Sn2HfZrO6 [P4/mmm, #123] by DFT-PBEsol -> D_calc 7.200 g cm⁻³, average nearest-neighbour interatomic distance 2.220 Å, unit-cell parameter a 4.112 Å, lattice parameter c 8.227 Å, average distance from the Sn site to its 12 nearest neighbors 2.908 Å
Pb3S2Se [I4/mmm], +0.8% biaxial strain in the (001) plane by DFT-PBE -> ε_⊥ (normal to the (001) plane) -0.192 %
Fe2CoPd [P4/mmm, #123] by DFT-PBEsol (remark: without LO-TO splitting) -> ω_max(Γ) 265 1/cm
LiCd5O3F5 [R3m, #160], (0001) in-plane biaxial strain of -1% by SevenNet-l3i5+D3(BJ) (machine-learned potential) -> ΔE vs. the undeformed cell 1.014 meV per atom, mean in-plane stress (negative in compression) -1.064 GPa
RbKHgO2 [I4mm, #107], +2.4% strain applied along the [001] axis by DFT-PBE (remark: without LO-TO splitting) -> ω_max(Γ) 573 1/cm
ZrCo6Ge3Si3 [P-6m2, #187] by DFT-PBEsol -> atomic volume 12 Å3/atom
In5NP3As [P1, #1], ordered variant in P1 by DFT-PBE -> atomic volume 25 Å3/atom
TiNbN2 [P4/mmm], +4.5% shear strain between [110] and [001] by DFT-PBEsol -> electronic DOS in a window of about ±0.2 eV centered on the Fermi energy 0.460 states/eV per atom, mean Fermi speed 7.653 10⁵ m/s, ΔE vs. the undeformed cell 8.936 meV per atom, τ 5.981 GPa
TaNbC2 [C2/m, #12] by DFT-r2SCAN -> atomic volume 11 Å3/atom
In6O [R-3m] by MACE-MPA-0 (machine-learned potential) -> formation energy -0.2 eV atom⁻¹
Y2PCl3 [P4/mmm, #123], (100) in-plane biaxial strain of +1.5% by DFT (LDA) (remark: doubtful) -> electronic DOS in a window of about ±0.2 eV centered on the Fermi energy 0.258 states/eV per atom
EuSi3 [P4/mmm, #123] by SevenNet-l3i5 (machine-learned potential) -> atomic volume 19 Å3/atom